DFT results

NiAg (space group P4/mmm, No. 123) by revPBE (remark: doubtful: it includes the strain energy of another functional's geometry) -> ΔE_mix vs. Fm-3m Ni and Fm-3m Ag 292.3 meV per atom